Computed values

r2SCAN gives the 24 Zn atoms in InGaZnO4 (amorphous, low density, 4.75 g/cm³) (melt-quench model no. 4, without defects) (remark: such values missed their lab check; a learned potential made the glass) a mean abs(C_Q) of Zn-67 over all sites of 27.0 MHz and an average absolute nuclear quadrupole coupling constant (C_Q) of ⁶⁷Zn for the 22 sites with 4-fold oxygen coordination of 25.0 MHz.
HSE06 on r2SCAN geometries predicts that the 14 Zn atoms in amorphous phase of In-Ga-Zn-O with 2:2:1 cation stoichiometry (melt-quench model no. 7, without defects) (remark: such values missed their lab check; a learned potential made the glass) has a mean abs(C_Q) of Zn-67 over all sites of 21.1 MHz and an average absolute nuclear quadrupole coupling constant (C_Q) of ⁶⁷Zn for the 11 sites with 4-fold oxygen coordination of 19.0 MHz.
r2SCAN gives the 24 Zn atoms in amorphous phase of In-Ga-Zn-O with 3:1:2 cation stoichiometry (melt-quench model no. 2, without defects) (remark: such values missed their lab check; a learned potential made the glass) a mean abs(C_Q) of Zn-67 over all sites of 19.6 MHz, an average absolute nuclear quadrupole coupling constant (C_Q) of ⁶⁷Zn for the 20 sites with 4-fold oxygen coordination of 19.4 MHz and an average absolute nuclear quadrupole coupling constant (C_Q) of ⁶⁷Zn for the 4 sites with 5-fold oxygen coordination of 20.4 MHz.
LAK on r2SCAN geometries predicts that the 36 Zn atoms in amorphous phase of In-Ga-Zn-O with 1:1:2 cation stoichiometry (melt-quench model no. 4, without defects) (remark: such values missed their lab check; a learned potential made the glass) has a mean abs(C_Q) of Zn-67 over all sites of 23.0 MHz, an average absolute nuclear quadrupole coupling constant (C_Q) of ⁶⁷Zn for the 25 sites with 4-fold oxygen coordination of 22.6 MHz and an average absolute nuclear quadrupole coupling constant (C_Q) of ⁶⁷Zn for the 9 sites with 5-fold oxygen coordination of 18.0 MHz.
r2SCAN predicts that the 24 Zn atoms in amorphous phase of In-Ga-Zn-O with 1:3:2 cation stoichiometry (melt-quench model no. 5, without defects) (remark: such values missed their lab check; a learned potential made the glass) has a mean abs(C_Q) of Zn-67 over all sites of 21.6 MHz, an average absolute nuclear quadrupole coupling constant (C_Q) of ⁶⁷Zn for the 21 sites with 4-fold oxygen coordination of 22.0 MHz and an average absolute nuclear quadrupole coupling constant (C_Q) of ⁶⁷Zn for the 3 sites with 5-fold oxygen coordination of 19.1 MHz.
HSE06 on r2SCAN geometries gives the amorphous phase of In-Ga-Zn-O with 1:2:1 cation stoichiometry (defects: none) (remark: such values missed their lab check; a learned potential made the glass) a mean size of the quadrupole coupling C_Q of ⁶⁷Zn (highest of 4 quenched samples) of 25.6 MHz, a scatter (1σ) of the mean size of the quadrupole coupling C_Q of ⁶⁷Zn (over 4 quenched samples) of 1.6 MHz, a mean size of the quadrupole coupling C_Q of ⁷¹Ga (mean over 4 quenched samples) of 17.1 MHz, a mean size of the quadrupole coupling C_Q of ⁷¹Ga (lowest of 4 quenched samples) of 16.1 MHz, a mean size of the quadrupole coupling C_Q of ⁷¹Ga (highest of 4 quenched samples) of 18.0 MHz and a scatter (1σ) of the mean size of the quadrupole coupling C_Q of ⁷¹Ga (over 4 quenched samples) of 0.9 MHz.
r2SCAN gives the 24 Zn atoms in amorphous In-Ga-Zn oxide (In:Ga:Zn = 4:2:3) (defect-free, quenched sample 1) (remark: such values missed their lab check; a learned potential made the glass) a mean abs(C_Q) of Zn-67 over all sites of 19.5 MHz, an average absolute nuclear quadrupole coupling constant (C_Q) of ⁶⁷Zn for the 18 sites with 4-fold oxygen coordination of 19.5 MHz and an average absolute nuclear quadrupole coupling constant (C_Q) of ⁶⁷Zn for the 5 sites with 5-fold oxygen coordination of 13.3 MHz.
r2SCAN gives the 18 Zn atoms in amorphous phase of In-Ga-Zn-O with 2:1:1 cation stoichiometry (melt-quench model no. 2, without defects) (remark: such values missed their lab check; a learned potential made the glass) a mean abs(C_Q) of Zn-67 over all sites of 24.2 MHz and an average absolute nuclear quadrupole coupling constant (C_Q) of ⁶⁷Zn for the 13 sites with 4-fold oxygen coordination of 23.1 MHz.